At the r²SCAN level, Na2RuTeO6 (R3, No. 146) shows an effective valence band density of states (300 K) of 3.4e+20 per cm³, a valence-band separation Ev1 − Ev2 within the VBM spin channel of 2.32 eV and a separation of the valence-band edges of the two spin channels of 0.67 eV. According to r²SCAN+U+rVV10, NiCl3 (P312, No. 149) has an effective valence band density of states (300 K) of 5.3e+20 per cm³, a valence-band separation Ev1 − Ev2 within the VBM spin channel of 0.00 eV and a separation of the valence-band edges of the two spin channels of 0.06 eV. At the r²SCAN level, K5Eu2Si4O13F (P21/m, No. 11) shows an effective valence band density of states (300 K) of 5.9e+20 per cm³, a valence-band separation Ev1 − Ev2 within the VBM spin channel of 0.00 eV and a separation of the valence-band edges of the two spin channels of 0.37 eV. According to r²SCAN+U, InAlCrF6 (C2, No. 5) has an effective valence band density of states (300 K) of 1.2e+21 per cm³, a valence-band separation Ev1 − Ev2 within the VBM spin channel of 0.88 eV and a separation of the valence-band edges of the two spin channels of 1.66 eV.